Computed values

Task: estimate the r²SCAN result for Ti dopant on the Si sublattice at the C core of the 90° Shockley partial on the basal plane in hexagonal silicon carbide (P63mc) (4H polytype, Burgers vector 1/3⟨1-100⟩, line along ⟨11-20⟩, glide plane (0001), core structure: glide set, with the double-period reconstruction, one defect per 12.3 Å of line).
Answer: nearest-neighbor distance of Ti in bulk, q = 0 2 Å, Löwdin charge of Ti in the bulk, charge state 0 1.18 e and ΔV_rel (bulk, q = 0) 5.3 Å3